Q: What does PET-MAD-S 1.6 (machine-learned potential) give for HfZrMoSi2 [Cmmm]?
A: The incompressibility is 160 GPa.

Task: estimate the vdW-DF-cx result for GaCu2Hf2 [P4/mbm].
Answer: DOS near EF (about ±0.4 eV) 0.630 states/eV per atom

Task: estimate the HSE06 hybrid DFT result for a (11-20)-oriented surface of OsCrTlO6 [P312] (7.6 Å thin film).
Answer: ionization potential (IP) 6.9 eV

Q: What does r2SCAN meta-GGA give for a Co atom occupying a Pt lattice site (12-fold site) in CuPt3Sc2Si4 [P-4m2] (1 out of 12)?
A: The substitution energy E_sub is 1.3 eV.

Task: estimate the HSEsol result for InOsBa2O6 [Fm-3m] (remark: not the ground state).
Answer: calculated widest gap in the density of states around EF 2.151 eV, calculated E_LUMO − E_HOMO 2.151 eV and largest on-site spin moment 1.661 Bohr magnetons

Task: estimate the TASK result for a Re atom occupying a Ta lattice site in Ta2SrBa3O9 [P-3m1] (1 out of 4).
Answer: total spin magnetic moment of the cell 2.039 Bohr magnetons and largest on-site spin moment 1.728 Bohr magnetons

Q: What does DFT (PBEsol) give for a (001)-oriented slab of Sn4Ir4In2Ca (film thickness ~14 Å, plane indexed on the ordered lattice)?
A: The work function is 4.7 eV.

Q: What does PBEsol+DMFT give for a Pt atom occupying a Pd lattice site in B2 PdMn [Pm-3m] (1 out of 16)?
A: The max. long-lived d moment (PM state) is 3.917 Bohr magnetons and the largest instantaneous d-shell magnetic moment is 4.002 Bohr magnetons.

Q: What does rev-vdW-DF2 give for the (110) surface of Heusler ZrNi2Ga [Fm-3m] (4.3 Å film)?
A: The work function is 4.0 eV.

Q: What does DFT (PBEsol) give for a B atom occupying a Si lattice site in wurtz-stannite Cu2MgSiS4 (1 out of 4)?
A: The substitution energy E_sub is 1.2 eV.

Task: estimate the PET-OMat-S (machine-learned potential) result for a neutral Rh interstitial in perovskite-type Rh3ScB (35-atom host supercell, chemical potentials taken from the elemental phases).
Answer: energy of formation 3.5 eV

Q: What does WC give for a (0 1 0)-oriented surface of WNb [Cmmm] (11.3 Å thin film) (remark: doubtful: it includes the strain energy of another functional's geometry)?
A: The specific surface energy is 2.9 J m-2.

Q: What does MS0 give for a (11-20)-oriented surface of SnSc2N [P63/mmc] (8.2 Å thin film)?
A: The work function is 3.2 eV.

Task: estimate the r2SCAN meta-GGA result for Pb substituting for Sn in MgAg2Sn [P4/mmm] (1 in 8).
Answer: substitution energy E_sub 0.2 eV

Q: What does HSE06 hybrid DFT give for the (110) surface of MgZrZn2 [P4/mmm] (6.5 Å film)?
A: The DOS near EF (about ±0.2 eV) is 0.572 states/eV per atom.

Q: What does HSE12s give for a (1 0 0)-oriented surface of Co2Sc2Si [C2/c] (12.7 Å thin film) (remark: doubtful: it includes the strain energy of another functional's geometry)?
A: The specific surface energy is 1.9 J m-2.